Simulation summary

lead silicide (PbSi3) (C2/m, No. 12) by r²SCAN → ⟨dNN⟩ (Pb site, 4-fold coordination) 2.706 Å
B1 Ge1 Li1 O4 (I-4, No. 82), +3% shear strain between [110] and [001] by GGA-PBE (remark: without LO-TO splitting) → highest-frequency Γ mode without LO–TO splitting 904 1/cm
Si2As3PO14 (P1) by GGA-PBEsol → average electron effective mass 0.49 m_e
RhCoCu4Al6 (P2/m) by SevenNet-l3i5 (machine-learned potential) (remark: without LO-TO splitting) → highest-frequency Γ mode without LO–TO splitting 455 1/cm
calcium manganese copper oxide (Ca2MnCuO6) (P4/mmm, No. 123) by GGA-PBE → net spin moment 0.23 Bohr magnetons per atom
SnO2 (P42/nmc) by WC → theoretical direct band gap 1.127 eV [experiment: SnO2 (P42/mnm): band gap 3.6 eV (bulk)]
Ge1 Se2 Sn1 (R-3m, No. 166), -2.4% biaxial strain in the (0001) plane by GGA-PBE → strain perpendicular to the (0001) plane 2.238 %
ZrCuPb2 (P4/nmm), +1.2% biaxial strain in the (001) plane by GGA-PBEsol → average DOS within approximately ±0.2 eV of the Fermi level 0.519 states/eV per atom, total energy per atom referenced to zero strain 2.797 meV atom⁻¹, mean in-plane normal stress in the tension-positive convention 1.615 GPa